Simulation summary

* K_Ca–V_O co-doped perovskite CaTiO₃ (2 K_Ca and 1 V_O in 8 formula units), lowest-energy configuration found, zero stress, space group Pm: r2SCAN+rVV10 (remark: not checked against measurements) effective coordination number of K 11.1, maximum displacement of potassium atoms from their ideal sites 0.04 angstrom, average Ti bond length 1.933 angstrom, smallest nearest-neighbor distance around Ti 1.833 angstrom, effective coordination number of Ti 5.6, maximum displacement of titanium atoms from their ideal sites 0.15 angstrom